DFT results

diamond cubic elemental silicon (space group Fd-3m), germanium–zinc defect pair (Ge_{Si}–Zn_{Si}), charge 0, spin 1, about Cs symmetry, nucleus: Ge with 3 Si at 2.37 to 2.40 Å and 1 Zn at 2.50 Å, part of the defect and with the most spin | HSE06 (remark: the ground state is unsure) | integrated spin magnetization in the atom's Voronoi volume 0.264 electrons | s-orbital spin population in the atom's PAW sphere 0.014 electrons | p-orbital spin population in the atom's PAW sphere 0.151 electrons | d-orbital spin population in the atom's PAW sphere 0.003 electrons